r2SCAN+rVV10 predicts that a RuAl(110)/FE-HfO₂(001) (Pca2_1)/RuAl(110) junction at zero bias (short circuit) (MFM stack with abrupt interfaces, single-domain FE of 8 cation layers, CsCl-type RuAl strained to the FE lattice, P counted from nonpolar cubic fluorite) (remark: not checked against measurements) has a normal component of the electric field within the film (negative if directed against the polarisation) of 2.6 MV/cm.
PBEsol on r2SCAN+rVV10 geometries predicts that a shorted capacitor of wurtzite Al0.67Sc0.33N (0001) on Pt(111) and under Ti-ended TiN(111) (8 cation planes thick, ordered alloy with zigzag chains of the rarer cation, fcc Pt and rock-salt TiN strained to fit the film, abrupt single-domain model, polarized away from the top interface) (remark: not checked against measurements; the top electrode is strained by up to 5.6%) has a normal component of the electric field within the film (negative if directed against the polarisation) of 8.0 MV/cm.
r2SCAN+rVV10 gives a short-circuited TiN(111)/AlN(0001)/TiN(111) capacitor with a wurtzite film and Ti-terminated electrodes (8-cation-layer monodomain film, abrupt interfaces, NaCl-type TiN strained to match) (remark: not checked against measurements; sensitive to spin) a normal component of the electric field within the film (negative if directed against the polarisation) of 2.1 MV/cm.
PBEsol on r2SCAN+rVV10 geometries gives a wurtzite Al₀.₆₇Sc₀.₃₃N(0001) thin-film capacitor with its top and bottom Al(111) electrodes shorted together (8 cation planes thick, ordered alloy with zigzag chains of the rarer cation, fcc Al strained to fit the film, abrupt single-domain model, with 1/3 N removed for each outermost cation at its top interface, polarized away from the top interface) (remark: not checked against measurements) a normal component of the electric field within the film (negative if directed against the polarisation) of 1.7 MV/cm.
RPBE on r2SCAN+rVV10 geometries gives a metal-ferroelectric-metal stack of (001)-oriented P4mm BaTiO₃ and Au(001) electrodes at zero bias (film of 16 cation planes, TiO₂ (bottom) and BaO (top) terminations, fcc Au electrodes coherently strained to the film, sharp interfaces, monodomain, spontaneously switched from P down to P up) (remark: not checked against measurements; sensitive to the k-mesh; a band edge is near the Fermi level in r2SCAN+rVV10, so carriers may spill into the film) a normal component of the electric field within the film (negative if directed against the polarisation) of 0.4 MV/cm.
LDA on r2SCAN+rVV10 geometries gives a TaN(110)/FE-Hf₀.₅Zr₀.₅O₂(001) (Pca2_1)/TaN(110) junction at zero bias (short circuit) (thickness: 8 cation planes, alloy: ordered, electrodes: TaN (B1) strained to the film, model: abrupt single-domain, P reference: cubic fluorite) (remark: not checked against measurements) a normal component of the electric field within the film (negative if directed against the polarisation) of -3.5 MV/cm.
LDA on r2SCAN+rVV10 geometries predicts that a wurtzite Al₀.₆₇Sc₀.₃₃N(0001) thin-film capacitor with its top and bottom Pt(111) electrodes shorted together (8 cation planes thick, ordered alloy with zigzag chains of the rarer cation, fcc Pt strained to fit the film, abrupt single-domain model, with 1/3 H added for each outermost cation at its top interface, polarized away from the top interface) (remark: not checked against measurements) has a normal component of the electric field within the film (negative if directed against the polarisation) of 0.7 MV/cm.
LDA on r2SCAN+rVV10 geometries gives a shorted capacitor of wurtzite Ga0.67Sc0.33N (0001) between N-ended TiN(111) electrodes (8 cation planes thick, ordered alloy with zigzag chains of the rarer cation, rock-salt TiN strained to fit the film, abrupt single-domain model) (remark: not checked against measurements) a normal component of the electric field within the film (negative if directed against the polarisation) of -3.0 MV/cm.